{"compound": "Sn substituting for Ta in amorphous Ta4N5", "system": "sample mean, one value per site", "method": "RPBE on r2SCAN geometries", "remark": "not checked against measurements; a learned potential made the glass; sites were chosen for an easy hop of the host's atom", "jump barrier into an adjacent tantalum vacancy [eV]": 0.92}
{"compound": "monoclinic HfO2", "system": "Tc on Hf's site, net spin 1 μB at charge -4 and 0 μB at charge -5", "method": "HSE06", "remark": "one charge is never the lowest (negative U); the host also self-traps holes; such values missed their lab check", "emission FWHM at 0 K for hole capture in charge state -5 [eV]": 0.48}
{"compound": "aqueous cleavage of the Zn-O bond of Zn(OH)(H2O)2-OGa(OH)2(H2O) (a cluster model of an oxide of In, Ga, Zn or Sn, such as IGZO or ITO) by water", "system": "microsolvated by 3 additional waters, hydrolysis in pure water", "method": "ωB97M-V/SMD//B3LYP-D4", "remark": "this method missed its lab check; includes the metal's uptake of water; the metal may hold too few waters; forms with a further bridge, which can be much lower, were left out", "free energy of the pre-reaction complex with respect to the isolated reactants at 25 °C [kJ mol⁻¹]": -4.5, "G(TS) − ΣG(isolated reactants) for Zn–O bond cleavage at 25 °C [kJ mol⁻¹]": 24.9, "G(product complex) − G(separated reactants) at 25 °C [kJ mol⁻¹]": 10.7}
{"compound": "niobium selenide Nb5Se4", "space_group": "I4/m", "system": "cell and coordinates from the r²SCAN meta-GGA", "method": "r2SCAN with spin–orbit coupling + Boltzmann transport with a constant relaxation time", "remark": "the same calculation in r2SCAN missed its lab check on Hall coefficients for a constant mean free path", "weak-field ordinary Hall coefficient at 295 K with the magnetic field along the a axis [×10⁻¹⁰ m³/C]": -1.50, "ordinary part of the weak-field Hall coefficient at 295 K for H//c (RH < 0 if electron-like) [×10⁻¹⁰ m³/C]": -7.31, "orientationally averaged weak-field ordinary Hall coefficient at 295 K [×10⁻¹⁰ m³/C]": -3.44}
{"compound": "aluminum arsenide AlAs", "system": "As(Al) defect, charge +2, atom: As with 4 As at 2.48 Å, part of the defect", "method": "r2SCAN ΔSCF", "remark": "such values missed their lab check; less sure, as charge may have moved towards the hole", "As 3d binding energy shift with respect to the pristine bulk [eV]": 2.89, "core-hole screening component of the arsenic 3d XPS chemical shift vs. the defect-free crystal [eV]": -0.46}
{"compound": "Te vacancy filled by CO in a freestanding 2H-MoTe2 monolayer", "method": "r2SCAN+rVV10", "remark": "such values missed their lab check", "E(-/2-) - E_VBM [eV]": 1.52, "E_CBM - E(-/2-) [eV]": -0.35, "absolute (-1/-2) transition level (vacuum level = 0) [eV]": -3.55}
{"compound": "cluster of 3 Cu atoms on Pt(111)", "system": "lowest total energy among the structures sampled, no cluster-surface reaction", "method": "RPBE", "remark": "the same calculation in r2SCAN+rVV10 missed its lab check", "island binding energy per atom with respect to well-separated adatoms (> 0 if bound) [eV]": 0.10, "reaction energy for cluster(N) → cluster(N−1) + isolated adatom, all adsorbed [eV]": 0.26, "formation energy per metal atom (reference: bulk metal) [eV]": 0.15, "binding energy per atom relative to free atoms (positive = bound) [eV]": 2.89}
{"compound": "methylated a-SiO2 (SiOCH model) with 2.8 Si-CH3 and 1.4 OH per nm²", "system": "tricarbonyl(trimethylenemethane)ruthenium adsorbed on a full inhibitor layer of (dimethylamino)trimethylsilane (bound by SiMe3(NMe2) + H* → SiC3H9* + C2H7N; 0.7 per nm²), cell footprint 1.45 nm²", "method": "HSE06-D3(BJ)//r2SCAN+rVV10", "remark": "not checked against measurements; one patch of a glass that a learned potential made; the slab may have a lower form", "ΔE_ads for the molecularly adsorbed state (negative = stable) [eV]": -0.62}
{"compound": "gas-phase reaction InH2Cl → InH + HCl", "method": "PBE0-D3(BJ)", "remark": "not checked against measurements", "reaction enthalpy change, ΔH_rxn (298 K) [kJ mol⁻¹]": 128.6, "ΔrS(298 K, 1 bar) [J/(mol K)]": 118}
{"compound": "intermetallic ZrAl", "space_group": "Cmcm", "system": "Al(i) defect", "method": "r²SCAN", "remark": "not checked against measurements", "saddle-point volume minus initial-state volume for a jump along c [Å³]": 1.0, "ν* (Vineyard), ∥ c [THz]": 33, "modulus of the saddle-point imaginary phonon frequency for c-axis migration [THz]": 1.7}
{"compound": "the gas-phase dissociation TiCp(OH)3⁺ → Ti(OH)3⁺ + Cp", "method": "ωB97M-V//ωB97X-D3(BJ)", "remark": "not checked against measurements", "energy change on dissociation at 0 K [eV]": 1.96}
{"compound": "Ga adatom on porous free-standing graphene lacking one six-atom ring, the 6 dangling-bond edge atoms each capped by one H", "method": "rev-vdW-DF2 on r2SCAN+rVV10 geometries", "remark": "not checked against measurements", "out-of-plane migration barrier through the layer from the landing site [eV]": 1.80}
{"compound": "gas-phase ion-pair formation e⁻ + SiF3(NEt2) → SiF2(NEt2)⁺ + F⁻ + e⁻", "method": "r2SCAN-D4//ωB97X-D3(BJ)", "remark": "not checked against measurements", "thermochemical onset at 0 K [eV]": 10.55}
{"compound": "amorphous oxide with a metal composition of In:Ga:Zn = 4:2:3", "system": "In atom (neighbours O at 2.08, 2.12, 2.13, 2.24 and 2.25 Å; nearest metal Ga at 3.19 Å; 2.34 Å from the defect) at an O vacancy (charge +2; the missing O was bonded to 2 In and 1 Ga; nearest metals In at 2.3 Å, In at 2.3 Å, Ga at 2.4 Å, Zn at 2.6 Å and Zn at 3.4 Å)", "method": "LAK on r2SCAN geometries", "remark": "such values missed their lab check, which had only other elements; a learned potential made the glass", "¹¹⁵In nuclear quadrupole coupling constant (C_Q) [MHz]": -222, "asymmetry ηQ of the quadrupole coupling tensor": 0.78}
{"compound": "gas-phase conversion of TaI5 to Ta(NH2NH)I4 via protonolysis by N2H4 with release of HI", "method": "ωB97M-V//ωB97X-D3(BJ)", "κ_Eck at 100 °C for the highest-lying TS": 1, "κ_Eck at 200 °C for the highest-lying TS": 1, "κ_Eck at 300 °C for the highest-lying TS": 1, "κ_Eck at 400 °C for the highest-lying TS": 1}
{"compound": "MoO2(acac)2 adsorbed on Mo(110) precovered with 3.4 C2H5 per nm²", "system": "1.75 nm² cell, acac: acetylacetonate", "method": "r2SCAN+rVV10//rev-vdW-DF2", "remark": "the same calculation in rev-vdW-DF2 missed its lab check on clean surfaces", "energy of adsorption (negative = exothermic) [eV]": -5.73}